r2SCAN meta-GGA gives polar orthorhombic (Pca21) Hf0.5Zr0.5O2 with Gd on 6.25% of the cation sites and Ta on 6.25% of the cation sites (stress-free, one quasi-random Hf14Zr14Gd2Ta2O64 cell, uniform polarization reversal through the tetragonal structure) (remark: the same calculation in r2SCAN+rVV10 missed its lab check; probably an upper bound; real films switch at far lower fields) an intrinsic coercive field from the path's steepest slope (forward) of 14.1 MV/cm and an intrinsic coercive field from the path's steepest slope (backward) of 10.3 MV/cm.
r²SCAN+rVV10 predicts that polar orthorhombic (Pca21) ZrO2 with Ba on 3.12% of the cation sites and compensating vacancies on 1.56% of the O sites ((111) film at -1% biaxial strain, one quasi-random Zr31BaO63 cell, uniform polarization reversal with the polar and spacer layers swapping roles) (remark: this method missed its lab check; real films switch at far lower fields) has an intrinsic coercive field from the path's steepest slope (forward) of 9.3 MV/cm and an intrinsic coercive field from the path's steepest slope (backward) of 5.4 MV/cm.
r²SCAN+rVV10 predicts that polar orthorhombic (Pca21) Hf0.5Zr0.5O2 with Ga on 6.25% of the cation sites and Ta on 6.25% of the cation sites (stress-free, one quasi-random Hf14Zr14Ga2Ta2O64 cell, uniform polarization reversal through the tetragonal structure) (remark: this method missed its lab check; real films switch at far lower fields) has an intrinsic coercive field from the path's steepest slope (forward) of 9.1 MV/cm and an intrinsic coercive field from the path's steepest slope (backward) of 10.5 MV/cm.
DFT-LDA gives wurtzite-structure AlN with 33.3% of its cation sites occupied by Lu ((0001) thin film, in-plane biaxial strain +1%, one Al32Lu16N48 quasirandom supercell, homogeneous ferroelectric switching along the path through the planar h-BN-like configuration) (remark: the same calculation in r2SCAN+rVV10 missed its lab check; real films switch at far lower fields) an intrinsic coercive field from the path's steepest slope (forward) of 21.5 MV/cm and an intrinsic coercive field from the path's steepest slope (backward) of 21.5 MV/cm.
r2SCAN meta-GGA gives Al-doped polar orthorhombic ZrO2 (Pca2₁) with Al on 6.25% of cation sites and charge-compensating vacancies on 1.56% of O sites ((111) film, 0% biaxial strain, Zr30Al2O63 SQS cell, homogeneous polarization switching with polar and spacer layers interchanged) (remark: the same calculation in r2SCAN+rVV10 missed its lab check; real films switch at far lower fields) an intrinsic coercive field from the path's steepest slope (forward) of 4.7 MV/cm and an intrinsic coercive field from the path's steepest slope (backward) of 3.0 MV/cm.
DFT-LDA predicts that tellurium-doped ZrO2 in the polar Pca2_1 phase, Te on 6.25% of cation sites (stress-free, one Zr30Te2O64 SQS, homogeneous ferroelectric reversal, oxygen shifting across the cation planes via the Pbcm phase) (remark: the same calculation in r2SCAN+rVV10 missed its lab check; real films switch at far lower fields) has an intrinsic coercive field from the path's steepest slope (forward) of 16.0 MV/cm and an intrinsic coercive field from the path's steepest slope (backward) of 15.5 MV/cm.
DFT-LDA predicts that wurtzite-structure GaN with 16.7% of its cation sites occupied by Yb (stress-free, one Ga40Yb8N48 SQS, homogeneous ferroelectric reversal along the path through the layered-hexagonal nonpolar reference) (remark: the same calculation in r2SCAN+rVV10 missed its lab check; real films switch at far lower fields) has an intrinsic coercive field from the path's steepest slope (forward) of 30.3 MV/cm and an intrinsic coercive field from the path's steepest slope (backward) of 30.2 MV/cm.
r2SCAN meta-GGA gives AlN (wurtzite), Mg content 16.7% and Ta content 8.33% of cation sites ((0001) thin film, in-plane biaxial strain 0%, one Al36Mg8Ta4N48 quasirandom supercell, homogeneous ferroelectric switching along the path through the planar h-BN-like configuration) (remark: the same calculation in r2SCAN+rVV10 missed its lab check; real films switch at far lower fields) an intrinsic coercive field from the path's steepest slope (forward) of 30.8 MV/cm and an intrinsic coercive field from the path's steepest slope (backward) of 29.2 MV/cm.
r2SCAN meta-GGA predicts that Mg-doped polar orthorhombic HfO2 (Pca2₁) with Mg on 3.12% of cation sites and charge-compensating vacancies on 1.56% of O sites ((001) film, -2% biaxial strain, Hf31MgO63 SQS cell, homogeneous polarization switching via the tetragonal phase) (remark: the same calculation in r2SCAN+rVV10 missed its lab check; real films switch at far lower fields) has an intrinsic coercive field from the path's steepest slope (forward) of 16.5 MV/cm and an intrinsic coercive field from the path's steepest slope (backward) of 14.6 MV/cm.
r²SCAN+rVV10 predicts that polar orthorhombic (Pca21) HfO2 with Zr on 75% of the cation sites (stress-free, one quasi-random Zr24Hf8O64 cell, uniform polarization reversal with oxygen crossing the cation planes, through Pbcm) (remark: this method missed its lab check; real films switch at far lower fields) has an intrinsic coercive field from the path's steepest slope (forward) of 14.6 MV/cm and an intrinsic coercive field from the path's steepest slope (backward) of 14.6 MV/cm.
r2SCAN meta-GGA predicts that polar orthorhombic (Pca2_1) Hf0.5Zr0.5O2, La on 6.25% of cation sites, Ge on 3.12% of cation sites, compensating O vacancies on 1.56% of O sites (σ = 0, Zr15Hf14La2GeO63 SQS (one configuration), homogeneous P reversal through P4_2/nmc) (remark: the same calculation in r2SCAN+rVV10 missed its lab check; includes an atom's hop to another site; real films switch at far lower fields) has an intrinsic coercive field from the path's steepest slope (forward) of 21.5 MV/cm and an intrinsic coercive field from the path's steepest slope (backward) of 6.4 MV/cm.
r2SCAN meta-GGA gives polar orthorhombic ZrO2 (S.G. 29, Pca21), 4.69% O site vacancies, uncompensated (σ = 0, Zr32O61 cell, uniform +P → tetragonal → −P switching) (remark: the same calculation in r2SCAN+rVV10 missed its lab check; real films switch at far lower fields) an intrinsic coercive field from the path's steepest slope (forward) of 10.9 MV/cm and an intrinsic coercive field from the path's steepest slope (backward) of 11.0 MV/cm.
DFT-LDA gives wurtzite-structure ZnO with 8.33% of its cation sites occupied by Mg (stress-free, one Zn44Mg4O48 SQS, homogeneous ferroelectric reversal along the path through the layered-hexagonal nonpolar reference) (remark: the same calculation in r2SCAN+rVV10 missed its lab check; real films switch at far lower fields) an intrinsic coercive field from the path's steepest slope (forward) of 18.4 MV/cm and an intrinsic coercive field from the path's steepest slope (backward) of 18.3 MV/cm.
DFT (PBEsol) predicts that Sc,Nb-codoped polar orthorhombic HfO2 (Pca2₁) with 12.5% Sc and 12.5% Nb on the cation sites (stress-free, one Hf24Sc4Nb4O64 SQS, homogeneous ferroelectric reversal, oxygen shifting across the cation planes via the Pbcm phase) (remark: the same calculation in r2SCAN+rVV10 missed its lab check; real films switch at far lower fields) has an intrinsic coercive field from the path's steepest slope (forward) of 18.2 MV/cm and an intrinsic coercive field from the path's steepest slope (backward) of 17.3 MV/cm.
r²SCAN+rVV10 predicts that wurtzite-structure Al0.75Sc0.25N with 16.7% of its cation sites occupied by Y ((0001) thin film, in-plane biaxial strain 0%, one Al28Sc12Y8N48 quasirandom supercell, homogeneous ferroelectric switching along the path through the planar h-BN-like configuration) (remark: this method missed its lab check; real films switch at far lower fields) has an intrinsic coercive field from the path's steepest slope (forward) of 22.2 MV/cm and an intrinsic coercive field from the path's steepest slope (backward) of 23.0 MV/cm.
DFT (PBEsol) gives wurtzite-structure AlN with 4.17% of its cation sites occupied by Yb (stress-free, one Al46Yb2N48 SQS, homogeneous ferroelectric reversal along the path through the layered-hexagonal nonpolar reference) (remark: the same calculation in r2SCAN+rVV10 missed its lab check; real films switch at far lower fields) an intrinsic coercive field from the path's steepest slope (forward) of 25.6 MV/cm and an intrinsic coercive field from the path's steepest slope (backward) of 26.0 MV/cm.